Calculated properties

Q: What does r2SCAN+rVV10 give for Zn substituting for Ag in Hf2AgCu (P4mm) (1 in 8)?
A: The energy of substitution is -0.06 eV.

Q: What does DFT-HSE06 give for a V_{Se}^{0} center (next to 1 Cd, 1 Mg and 2 Zn) in ZnCdMgSe3 (Cm, monoclinic) (36-atom cell, from the pure elements) (remark: doubtful: it includes the strain energy of another functional's geometry)?
A: The defect formation enthalpy ΔHf is 3.51 eV.

Task: estimate the DFT-r2SCAN result for the (001) surface of Pd5Al2 (C2/c) (7.1 Å film).
Answer: near-Fermi-level density of states (DOS, window half-width ≈ 0.2 eV) 0.355 states/eV per atom

Q: What does DFT-PBEsol give for a Zr_{Al}^{0} center in AlTa2ZrC2 (P6_3/mmc, hexagonal) (48-atom cell) (remark: doubtful: the average over energy may be far from the value at the Fermi level itself, and can even change the other way)?
A: The near-Fermi-level density of states (DOS, window half-width ≈ 0.4 eV) is 0.331 states/eV per atom.

Task: estimate the DFT-PBEsol result for a (001) film of MoCoGe (about 14 Å thick (on the ordered crystal's own axes)).
Answer: work function Φ 4.46 eV

Task: estimate the DFT-r2SCAN result for the (100) surface of NaIBr3 (P-1) (11.1 Å film).
Answer: computed Eg^dir 1.696 eV

Task: estimate the DFT-PBEsol result for a (100)-oriented surface of RuK2Cl4Br2 (I4/mmm, tetragonal) (10.4 Å film).
Answer: near-Fermi-level density of states (DOS, window half-width ≈ 0.2 eV) 0.644 states/eV per atom, electron spin polarization in an energy window around EF -99.88 % and maximum spin magnetic moment on a single atom 1.324 μB

Q: What does DFT-PBEsol give for Ca2Ni6CuAg3 (Imm2)?
A: The formation energy is -0.02 eV/atom.

Task: estimate the AM05 result for a Ga_{Ge} center in CuGeAsS (R3m, rhombohedral) (1 in 13) (remark: doubtful: it includes the strain energy of another functional's geometry).
Answer: energy of substitution -0.73 eV

Q: What does HSEsol give for a (100)-oriented surface of TiHf5N5 (C2/m, monoclinic) (4.7 Å film) (remark: doubtful: it includes the strain energy of another functional's geometry)?
A: The surface energy σ is 3.40 J/m2.

Q: What does DFT-PBEsol give for a Ga_{Si} center (site 4 of 8) in ordered Hf0.375Ti0.625Si (Pm, monoclinic) (1 in 16)?
A: The near-Fermi-level density of states (DOS, window half-width ≈ 0.4 eV) is 0.384 states/eV per atom.

Q: What does DFT-HSE06 give for Ge substituting for Al in In3AlAsSb3 (Pmm2) (1 in 4) (remark: doubtful: it includes the strain energy of another functional's geometry)?
A: The energy of substitution is 1.48 eV.

Task: estimate the DFT (LDA) result for an Au_{Ca}^{0} center in CuAuCa2P2 (P-6m2, hexagonal) (24-atom cell, from the pure elements) (remark: doubtful: it includes the strain energy of another functional's geometry).
Answer: defect formation enthalpy ΔHf 3.79 eV

Q: What does rSCAN give for Ba2Ca7 (P-31m)?
A: The near-Fermi-level density of states (DOS, window half-width ≈ 0.4 eV) is 1.231 states/eV per atom.

Q: What does DFT-r2SCAN give for a Vac_{Ta}^{0} center (site 1 of 4) in NbTa4VC6 (P3m1, trigonal) (48-atom cell, from the pure elements)?
A: The defect formation enthalpy ΔHf is 4.70 eV.

Task: estimate the DFT (LDA) result for a (111) slab of Mn3Sb (about 9 Å thick, with Ni for the outermost Mn).
Answer: work function Φ 4.81 eV

Task: estimate the HSEsol+SOC result for a (100)-oriented surface of Ga2STe2 (Imm2, orthorhombic) (6.2 Å film).
Answer: EA 3.85 eV

Q: What does DFT-HSE06 give for a V_{Ni}^{0} center (site 3 of 3) in ZnNi4Y2As3 (P-4m2, tetragonal) (30-atom cell)?
A: The near-Fermi-level density of states (DOS, window half-width ≈ 0.4 eV) is 0.375 states/eV per atom.

Task: estimate the DFT (LDA) result for a (110) slab of AlNiPt2Co2 (about 8 Å thick).
Answer: work function Φ 5.07 eV

Q: What does DFT-r2SCAN give for a V_{Pt}^{0} center (site 4 of 5) in Pt14FeMo (P4/mmm, tetragonal) (32-atom cell, from the pure elements)?
A: The defect formation enthalpy ΔHf is 1.17 eV.

Q: What does DFT-PBEsol give for a (11-20)-oriented surface of TlPrTe2 (R-3m, rhombohedral) (4.5 Å film)?
A: The net magnetic moment μ is 0.50 μB/atom.

Task: estimate the DFT-r2SCAN result for Sn11Si (C2, monoclinic).
Answer: computed energy band gap 0.31 eV

Task: estimate the rMS-RPBEl result for a Sb_{Sn} center (4-fold site) in Sn2Ir2Mg (P2/c, monoclinic) (1 in 12).
Answer: near-Fermi-level density of states (DOS, window half-width ≈ 0.4 eV) 0.406 states/eV per atom

Task: estimate the WC result for a (001)-oriented surface of GaO (gallium(II) oxide) (P4_12_12, tetragonal) (9.0 Å film).
Answer: work function Φ 5.24 eV